1. amorphous indium-zinc oxide (1:5 In:Zn), O atom (of a hydroxyl; neighbours Zn at 2.04 Å (which has 4 O), Zn at 2.13 Å (4 O), Zn at 2.17 Å (5 O); H at 0.975 Å; 0.97 Å from the defect) at interstitial H (charge +1; as a hydroxyl; nearest metals Zn at 2.4 Å, Zn at 2.4 Å, Zn at 2.5 Å, Zn at 2.8 Å and Zn at 2.8 Å), 1 eV smearing, energy calibration from the experimental ZnO peak position: r2SCAN with half a core hole (remark: not checked against measurements; a learned potential made the glass) O K-edge XAS peak cross-section (1st of 2 peaks) 1.21 Mb, O K-edge absorption cross section at the 2nd of 2 peaks 1.33 Mb
2. amorphous InGaZnO4 of low density (5.53 g/cm³), O atom (of a hydroxyl; neighbours In at 2.18 Å (which has 6 O), In at 2.25 Å (6 O); H at 0.967 Å; 0.97 Å from the defect) at interstitial H (charge +1; as a hydroxyl; nearest metals In at 2.7 Å, In at 2.8 Å, In at 3.0 Å, Ga at 3.2 Å and Ga at 3.3 Å), 1 eV broadening, energy scale calibrated to ZnO's measured peak: r2SCAN with a full core hole (remark: not checked against measurements; a learned potential made the glass; includes a lasting rearrangement of the glass) O K-edge XAS peak cross-section (1st of 2 peaks) 1.47 Mb, O K-edge absorption cross section at the 2nd of 2 peaks 0.77 Mb
3. amorphous indium-zinc oxide (1:2 In:Zn), O atom (neighbours Zn at 1.98 Å (which has 4 O), Zn at 2.05 Å (4 O), Zn at 2.09 Å (5 O), In at 2.33 Å (5 O)), quenched structure 5, no defects, broadening of 1 eV, energy axis shifted so the ZnO peak matches experiment: r2SCAN with half a core hole (remark: not checked against measurements; a learned potential made the glass) O K-edge XAS peak cross-section (1st of 2 peaks) 0.96 Mb, O K-edge absorption cross section at the 2nd of 2 peaks 1.06 Mb
4. amorphous gallium-zinc oxide (1:1 Ga:Zn), O atom (of a hydroxyl; neighbours Ga at 1.87 Å (which has 4 O), Zn at 2.00 Å (4 O); H at 0.966 Å; 0.97 Å from the defect) at interstitial H (charge +1; as a hydroxyl; nearest metals Ga at 2.4 Å, Zn at 2.6 Å, Ga at 3.2 Å, Zn at 3.4 Å and Zn at 3.6 Å), 1 eV smearing, energy calibration from the experimental ZnO peak position: LAK with a full core hole on r2SCAN geometries (remark: not checked against measurements; a learned potential made the glass; includes a lasting rearrangement of the glass) O K-edge peak absorption cross section (single peak) 1.48 Mb